Simulation summary

According to DFT-r2SCAN, the (11-20) ordered ZnS0.25Se0.5Te0.25 surface (R3m) (10.0 Å thick film) has an electron affinity (EA) of 3.54 eV.
At the DD-RSH-CAM level, a neutral Te vacancy defect (site 6 of 6) in magnesium beryllium cadmium telluride (Mg2BeCd3Te6) (P3m1) (calculated in a cell of 48 atoms) shows a computed largest energy gap near the Fermi level of 1.531 eV and a computed energy of the lowest unoccupied state relative to the highest occupied state of 1.531 eV.
According to BLYP, a neutral Rh vacancy defect (next to 6 Ga and 3 Mg) in Mg-Rh-Ga compound MgRhGa (P31m) (supercell size: 27 atoms, reference: pure elements) (remark: doubtful: it includes the strain energy of another functional's geometry) has a defect formation enthalpy ΔHf of 1.15 eV.
According to DFT-r2SCAN, Ba2InO4 (I4/mmm) has an electronic density of states near the Fermi level (within about 0.2 eV) of 1.042 states/eV per atom.
At the DFT-HSE06 level, Fe2AsPSe2 (P2_1) shows a formation energy of -0.05 eV per atom.
At the DFT-HSE06 level, a neutral Br vacancy in a sheet of RhPoBr (36-atom cell) shows a vertical distance between the top and bottom atoms of 2.924 Å, a mean outward relaxation of the nearest neighbours around the defect of 0.012 Å and a displacement d_max of the most displaced host atom of 0.069 Å.
According to DFT-HSE06, a Mo dopant on a Nb site in niobium vanadium indium carbide (NbVInC) (P-3m1) (1-in-8 replacement) (remark: doubtful: the average over energy may be far from the value at the Fermi level itself, and can even change the other way) has an electronic density of states near the Fermi level (within about 0.4 eV) of 0.409 states/eV per atom.
At the DFT-PBEsol level, lithium niobium osmium oxide (Li2NbOsO6) (R-3) (remark: not the ground state) shows an electronic density of states near the Fermi level (within about 0.4 eV) of 0.431 states/eV per atom, a spin polarisation near the Fermi level of 16.76 % and a highest spin magnetic moment among all atomic sites of 0.579 Bohr magnetons.
At the DFT-PBEsol level, the (001) facet of Ce-Ru-Sn compound CeRuSn (C2/m) (19.2 Å thick film) (remark: doubtful: the average over energy may be far from the value at the Fermi level itself, and can even change the other way) shows an electronic density of states near the Fermi level (within about 0.2 eV) of 1.157 states/eV per atom.
At the DFT-HSE06 level, the (010) facet of lanthanum cobalt chloride (La4CoCl5) (C2/m) (8.7 Å thick film) shows an electron affinity (EA) of 1.88 eV.
At the DFT-r2SCAN level, the Ta-Ti-Co compound TaTi3Co12 (Immm) (remark: doubtful) shows a net magnetization of 0.89 μ_B/atom.
According to PET-OMat-S (machine-learned potential), Cs4ZnAs2 (R-3m) (remark: without LO-TO splitting) has an ω_max(Γ) of 297 cm⁻¹.
According to r²SCAN+D3(BJ), a sheet of InSbTe3 (P2/m) (2 layers) has a mean nearest-neighbor separation of 2.963 Å, a vertical distance between the top and bottom atoms of 17.50 Å and an average spacing between neighboring layers of 10.25 Å.
At the DFT-HSE06 level, HfAuAl (P-62m) shows an electronic density of states near the Fermi level (within about 0.2 eV) of 0.239 states/eV per atom.
According to DFT-r2SCAN, a neutral Ti vacancy defect (site 3 of 3) in titanium tantalum aluminum carbide (Ti6TaAlC4) (P-6m2) (calculated in a cell of 48 atoms) has a mean outward relaxation of the nearest neighbours around the defect of 0.089 Å and a displacement d_max of the most displaced host atom of 0.099 Å.
At the HISS level, CoPd4 (C2/m) (remark: doubtful: the cells may be in different spin or electronic states, so their differences needn't come from the stated change) shows a net magnetization of 0.74 μ_B/atom.
According to PET-OMat-S (machine-learned potential), the Y-Ni-In compound Y3NiIn5 (P-62m) has a formation energy of -0.50 eV per atom.
According to DFT-r2SCAN, the (100) facet of lanthanum antimonide (La2Sb) (I4/mmm) (6.9 Å thick film) has a work function φ of 2.74 eV.
According to DFT-PBEsol, the (100) facet of Fe-Pt-Ni compound Fe4Pt4Ni (I4/mmm) (4.0 Å thick film) has a work function φ of 4.98 eV.
According to HSE12, the (010) facet of lithium silver ruthenium oxide (LiAg3Ru2O6) (C2/m) (8.9 Å thick film) (remark: doubtful: this k-mesh is coarse for a metal) has a work function φ of 4.65 eV.
According to HSEsol, the (11-20) facet of strontium nickel germanide (Sr2NiGe) (R3m) (6.3 Å thick film) has a computed E_gap of 0.00 eV.
At the vdW-DF3-opt2 level, a Zn dopant on a Mg site in calcium magnesium phosphide (CaMgP) (I4/mmm) (1-in-10 replacement) (remark: doubtful: it includes the strain energy of another functional's geometry) shows a substitution energy E_sub of 0.39 eV.
At the WC level, the Ru-Rh compound RuRh2 (P-3m1) shows an electronic density of states near the Fermi level (within about 0.4 eV) of 1.138 states/eV per atom.
At the DFT-r2SCAN level, a Fe dopant on a Pt site in tin platinum oxide (SnPtO4) (I4_1md) (with 25% iron) (remark: doubtful: the moment doesn't fit the electron count, so bands are partly filled on this k-mesh) shows a net spin magnetisation per cell of 4.658 Bohr magnetons and a highest spin magnetic moment among all atomic sites of 3.886 Bohr magnetons.